First-principles data

[DFT (r2SCAN)] antiperovskite Sr3PbO: formation enthalpy = -1.67 eV per atom